formula  space group  case  functional  remark  surface energy [J/m²]
AgTi  P4/nmm  (100) slab, 8.5 Å thick layer  SevenNet-0 (machine-learned potential)  -  1.4
Al3N2As  P3m1  (11-20) slab, 9.8 Å thick layer  vdW-DF-cx  doubtful: it includes the strain energy of another functional's geometry  0.7
arsenopyrite FeAsS  -  (010) slab, 14.0 Å thick layer  DFT-PBE  doubtful: it includes the strain energy of another functional's geometry  1.2
LuLa3O6  P3m1  (11-20) slab, 7.7 Å thick layer  DFT-PBE  -  0.9
NbTaAsP  Pc  (010) slab, 9.6 Å thick layer  DFT-PBE  -  1.9
AlCu2ScO4  P-3m1  (11-20) slab, 7.5 Å thick layer  DFT (LDA)  -  1.2
W3Nb2  Fmmm  (010) slab, 6.8 Å thick layer  MACE-MPA-0 (machine-learned potential)  -  2.8
half-Heusler TiCoSb  F-43m  (110) surface, 12.5 Å film  LAK  doubtful: it includes the strain energy of another functional's geometry  1.8